Calculated properties

| formula | space group | case | method | remark | result |
|---|---|---|---|---|---|
| (101) surface of α-cristobalite SiO$_{2}$ with a single-silanol density of 4.9 nm⁻² | - | O atom (in Cl2HO3Si; bonded to 2 O) of the adsorbed product of the step O-SiHCl2* + O3 → O-SiCl2(OOOH)* (earlier: SiHCl3 binds at O-H and loses Cl as HCl), coverage 0.61 × 10¹⁴ cm⁻² | r2SCAN on r2SCAN+rVV10 geometries | the product may have lower forms | Bader charge of O (ground state) -0.04 e |
| zircon-type HfSiO$_{4}$ | - | titanium substituting for hafnium paired with nitrogen substituting for oxygen, q = -1 | r²SCAN | - | Bader charge of O (one atom 2.2 Å from the defect's centre) -1.46 e; Bader charge of O (mean over 4 atoms 2.4 Å from the defect's centre) -1.46 e; Bader charge of Si (one atom 2.5 Å from the defect's centre) 3.15 e; Bader charge of Hf (one atom 2.7 Å from the defect's centre) 2.70 e; Bader charge of O (one atom 3.1 Å from the defect's centre) -1.48 e; Bader charge of O (one atom 3.2 Å from the defect's centre) -1.48 e |
| hydroxylated hexagonal La2O3(0001), with 10.0 OH per nm² | - | surface O atom (bonded to 2 H and 2 La; donating an H bond to F, donating an H bond to O; 0.2 Å above the adsorbate-free surface's top heavy atom) beside the adsorbed product of the step O-H* + WF6 → O-WF5* + HF, coverage 0.83 per nm² | r2SCAN on r2SCAN+rVV10 geometries | one of several forms of this termination; the surface is metastable, as it has a lower form; the product may have lower forms | Bader charge of O (ground state) -1.39 e |
| amorphous SiO2 between Mo(110) electrodes with 1.8 more O per nm² | - | O atom (bonded to 2 Si at 1.62 Å and 1 La at 2.91 Å; bonded to the added La; 3.8 Å into the amorphous SiO2 from the electrode's outer plane) at La on Mo's site (1.6 Å into the amorphous SiO2 from the electrode's outer plane) in a stack | r²SCAN | one small model of the interface; the stack has a lower, rebuilt form; includes a wider rearrangement of the stack; atoms move off their sites | Bader charge of O (ground state) -1.69 e; gain of electrons on the atom with a core hole (in the bands within about 1 eV of the Fermi level) 0.00 |
| bare monoclinic HfO2(-111) | - | surface O atom (bonded to 2 Hf, and to Al of the adsorbate; level with the adsorbate-free surface's top heavy atom) beside intact adsorbed AlCl3, coverage 0.76 per nm² | r2SCAN on r2SCAN+rVV10 geometries | - | Bader charge of O (ground state) -1.45 e; Bader charge of O (with the core hole, counting its charge) -0.85 e |
| cubic Y2O3 | Ia-3 | N on O's site next to Si on Y's site, charge 0, on the Y site with 6 O at 2.25 to 2.33 Å | r²SCAN | - | Bader charge of O (mean over 2 atoms 2.2 Å from the defect's centre) -1.59 e; Bader charge of O (one atom 2.3 Å from the defect's centre) -1.59 e; Bader charge of O (mean over 2 atoms 2.9 Å from the defect's centre) -1.42 e; Bader charge of Y (mean over 2 atoms 3.0 Å from the defect's centre) 2.18 e; Bader charge of Y (one atom 3.1 Å from the defect's centre) 2.18 e; Bader charge of Y (one atom 3.6 Å from the defect's centre) 2.19 e |
| Si(100)-(2×1), with one Cl on each dimer atom | - | O atom (in C4H12O4Ti; bonded to C and Ti; O-C 1.40 Å, O-Ti 1.81 Å; one of 2 alike) of reacted Ti(OMe)4 (turned into C4H12ClO4Ti (with Cl from the slab, on Si)), coverage 0.85 per nm² | r2SCAN on r2SCAN+rVV10 geometries | other products may be lower | Bader charge of O (ground state) -1.13 e; Bader charge of O (with the core hole, counting its charge) -0.69 e; adsorbate's gain of Bader electrons with the core hole (which overstates the charge transfer) 0.20; range of the initial-state O 1s shifts over the like atoms (highest less lowest) 0.23 eV |
| monoclinic ZrO$_{2}$ | - | germanium substituting for zirconium paired with aluminum substituting for zirconium, q = -3 | r²SCAN | - | Bader charge of O (one atom 4.2 Å from the defect's centre) -1.32 e; Bader charge of O (one atom 4.5 Å from the defect's centre) -1.33 e |
| C1 V1 | Fm-3m | O$_{i}$ diffusion, in its stable configuration O displaces C and occupies its site, at the highest-energy transition state for 3D diffusion, O coordinated by 4 C and 4 V | r²SCAN | run without spin, though r2SCAN would give the crystal moments | Bader charge of O -1.01 e; Bader volume of O 6.8 Å³ |
| cubic In$_{2}$O$_{3}$ | - | titanium substituting for indium paired with nitrogen substituting for oxygen, charge state 0, at the In site coordinated by 6 O at 2.13–2.23 Å | r²SCAN | - | Bader charge of O (one atom 3.2 Å from the defect's centre) -1.29 e; Bader charge of O (one atom 3.5 Å from the defect's centre) -1.28 e; Bader charge of O (one atom 3.6 Å from the defect's centre) -1.28 e; Bader charge of In (one atom 3.6 Å from the defect's centre) 1.93 e; Bader charge of O (mean over 2 atoms 3.7 Å from the defect's centre) -1.29 e; Bader charge of O (one atom 3.8 Å from the defect's centre) -1.29 e |
| N3 Nb4 | I4/mmm | O$_{i}$ diffusion, at rest O takes a site of N and pushes that atom out, at the highest saddle for diffusion within the (001) plane, O next to 6 Nb, host N displaced off the lattice sites | r²SCAN | - | Bader charge of O -1.38 e; Bader volume of O 9.9 Å³ |
| alpha-Al2O3 | R-3c | Ca on Al's site next to a vacancy of Al, charge -2 | r²SCAN | - | Bader charge of O (one atom 4.3 Å from the defect's centre) -1.64 e; Bader charge of O (one atom 4.5 Å from the defect's centre) -1.64 e; Bader charge of O (one atom 4.6 Å from the defect's centre) -1.64 e; Bader charge of Al (one atom 5.0 Å from the defect's centre) 2.50 e |
| hydroxylated wurtzite ZnO(10-10), with 3.0 terminal OH, 3.0 bridging OH and 3.0 H2O per nm² | - | surface O atom (bonded to Zn, and to Ta of the adsorbate; accepting an H bond from O; level with the adsorbate-free surface's top heavy atom) beside the adsorbed product of the step O-H* + Ta(NMe2)5 → O-Ta(NMe2)4* + HNMe2, coverage 0.75 per nm² | r2SCAN on r2SCAN+rVV10 geometries | the product may have lower forms | Bader charge of O (ground state) -1.20 e; Bader charge of O (with the core hole, counting its charge) -0.74 e |
| rutile GeO$_{2}$ | P4$_{2}$/mnm | silicon substituting for germanium paired with arsenic substituting for germanium, q = +1 | r²SCAN | - | Bader charge of O (mean over 2 atoms 2.8 Å from the defect's centre) -1.40 e; Bader charge of O (one atom 2.9 Å from the defect's centre) -1.23 e; Bader charge of O (one atom 3.4 Å from the defect's centre) -1.40 e; Bader charge of O (one atom 3.5 Å from the defect's centre) -1.23 e; Bader charge of Ge (mean over 2 atoms 3.9 Å from the defect's centre) 2.58 e |
| bare (010)-oriented β-Ga$_{2}$O$_{3}$ surface | - | surface O atom (bonded to Ga, and to Mo of the adsorbate; 0.2 Å above the adsorbate-free surface's top heavy atom) beside intact adsorbed MoO2Cl2, coverage 0.73 × 10¹⁴ cm⁻² | r2SCAN on r2SCAN+rVV10 geometries | the surface is metastable, as it has a lower form; at best metastable, as a reacted form is lower | Bader charge of O (ground state) -1.16 e; Bader charge of O (with the core hole, counting its charge) -0.74 e |
| α-SnO | P4/nmm | interstitial hydrogen paired with potassium substituting for tin, q = 0 | r²SCAN | - | Bader charge of O (one atom 3.4 Å from the defect's centre) -1.31 e; Bader charge of Sn (mean over 2 atoms 4.0 Å from the defect's centre) 1.32 e; Bader charge of O (one atom 4.1 Å from the defect's centre) -1.32 e; Bader charge of Sn (one atom 4.3 Å from the defect's centre) 1.31 e; Bader charge of Sn (one atom 4.5 Å from the defect's centre) 1.32 e; Bader charge of Sn (one atom 4.7 Å from the defect's centre) 1.31 e |